DFT results

(100)-oriented RhAuPb4 surface (I422), 10.4 Å film / DFT (LDA) / density of states within about 0.2 eV of the Fermi energy: 0.553 states/eV per atom
(100)-oriented Pt2GeSi surface (Pmn21), 3.6 Å film / DFT-r2SCAN / density of states within about 0.2 eV of the Fermi energy: 0.532 states/eV per atom
NbC (F-43m) / rev-vdW-DF2 / density of states within about 0.2 eV of the Fermi energy: 0.505 states/eV per atom / ⟨vF⟩: 5.292 10⁵ m/s
(001)-oriented CoNi2Si6 surface (Immm), 22.6 Å film / AM05 / density of states within about 0.2 eV of the Fermi energy: 0.185 states/eV per atom
(110)-oriented fcc cobalt surface, 7.5 Å film / DFT (LDA) / density of states within about 0.2 eV of the Fermi energy: 1.161 states/eV per atom / spin polarization near the Fermi level: -74.15 % / highest spin moment of any atom: 1.831 μB
(001)-oriented TiIrSi2 surface (P21/m), 6.0 Å film / DFT (LDA) / density of states within about 0.2 eV of the Fermi energy: 0.830 states/eV per atom
(11-20)-oriented Zr2AlC MAX phase surface, 4.9 Å film / DFT-PBEsol / density of states within about 0.2 eV of the Fermi energy: 0.838 states/eV per atom
LaRu2P2 (I4/mmm) / DFT-PBEsol / density of states within about 0.2 eV of the Fermi energy: 0.528 states/eV per atom
(001)-oriented MnCu5 surface (P2/m), 6.3 Å film / LDA (VWN) / density of states within about 0.2 eV of the Fermi energy: 0.496 states/eV per atom / spin polarization near the Fermi level: -21.65 % / highest spin moment of any atom: 3.323 μB
LaRhGe3 (I4mm) / WC / density of states within about 0.2 eV of the Fermi energy: 0.335 states/eV per atom
(11-20)-oriented MoCoNiSi3 surface (R3m), 7.5 Å film / DFT-PBEsol / density of states within about 0.2 eV of the Fermi energy: 0.638 states/eV per atom
(001)-oriented MoFe2B4 surface (Immm), 18.7 Å film / DFT-r2SCAN / density of states within about 0.2 eV of the Fermi energy: 0.377 states/eV per atom / spin polarization near the Fermi level: -43.07 % / highest spin moment of any atom: 1.980 μB
(001)-oriented MgCuAl2 surface (Cmcm), 7.1 Å film / PBE+D3(BJ) / density of states within about 0.2 eV of the Fermi energy: 0.368 states/eV per atom
TiBr3 (R-3), sheet, 1 layer / PBE+D3(BJ) / density of states within about 0.2 eV of the Fermi energy: 0.753 states/eV per atom / spin polarization near the Fermi level: 100 % / highest spin moment of any atom: 0.853 μB
LaIn3 (Pm-3m) / DFT-PBE / density of states within about 0.2 eV of the Fermi energy: 0.569 states/eV per atom / ⟨vF⟩: 4.583 10⁵ m/s
anti-NiAs-type niobium nitride / r2SCAN+D3(BJ) / density of states within about 0.2 eV of the Fermi energy: 0.172 states/eV per atom / ⟨vF⟩: 4.659 10⁵ m/s
(010)-oriented CoPtGeSi surface (Pmc21), 6.0 Å film / r2SCAN+rVV10 / density of states within about 0.2 eV of the Fermi energy: 0.534 states/eV per atom
Ta2TiC3 (P-3m1) / DFT-PBEsol / density of states within about 0.2 eV of the Fermi energy: 0.314 states/eV per atom
HfZr2TaS8 (P2), 2D slab, 1 layer / optB88-vdW / density of states within about 0.2 eV of the Fermi energy: 0.347 states/eV per atom
TiNiSi2, slab model of the (001) surface, about 10 Å thick (on the ordered crystal's own axes), with Ta for the outermost Ti / DFT-PBEsol / density of states within about 0.2 eV of the Fermi energy: 0.638 states/eV per atom
MnBi (P63/mmc), (10-10) surface, 11.0 Å film / DFT-PBEsol / density of states within about 0.2 eV of the Fermi energy: 0.523 states/eV per atom / spin polarization near the Fermi level: 0.01 % / highest spin moment of any atom: 3.515 μB
(11-20)-oriented WC-type molybdenum mononitride surface, 7.2 Å film / DFT-PBEsol / density of states within about 0.2 eV of the Fermi energy: 0.686 states/eV per atom
Nb2AsP (Imm2), (010) surface, 5.1 Å film / DFT (LDA) / density of states within about 0.2 eV of the Fermi energy: 0.942 states/eV per atom
ScTaPt2 (Amm2), (010) surface, 7.3 Å film / DFT-PBEsol / density of states within about 0.2 eV of the Fermi energy: 0.683 states/eV per atom
Mn (Fm-3m), (110) surface, 16.1 Å film / DFT-PBE (remark: doubtful) / density of states within about 0.2 eV of the Fermi energy: 1.529 states/eV per atom
LiNiP (P4/nmm) / DFT-PBE / density of states within about 0.2 eV of the Fermi energy: 0.703 states/eV per atom
(0001)-oriented D019 MgCd3 surface, 7.6 Å film / DFT-PBE (remark: doubtful) / density of states within about 0.2 eV of the Fermi energy: 0.384 states/eV per atom
(10-10)-oriented CaHgSb surface (P-62m), 20.7 Å film / DFT-PBEsol (remark: doubtful) / density of states within about 0.2 eV of the Fermi energy: 0.267 states/eV per atom
(001)-oriented B1 aluminum arsenide surface, 15.8 Å film / LDA (VWN) / density of states within about 0.2 eV of the Fermi energy: 0.452 states/eV per atom
Zr4PtZn (C2/m) / DFT (LDA) / density of states within about 0.2 eV of the Fermi energy: 0.697 states/eV per atom
RuNiAl2 (P4/mmm), (110) surface, 4.2 Å film / DFT-PBEsol (remark: doubtful) / density of states within about 0.2 eV of the Fermi energy: 0.730 states/eV per atom
(110)-oriented rock-salt chromium nitride surface, 8.6 Å film / revPBE (remark: not the ground state; doubtful: the cells may be in different spin or electronic states, so their differences needn't come from the stated change) / density of states within about 0.2 eV of the Fermi energy: 0.848 states/eV per atom / spin polarization near the Fermi level: 10.17 % / highest spin moment of any atom: 1.792 μB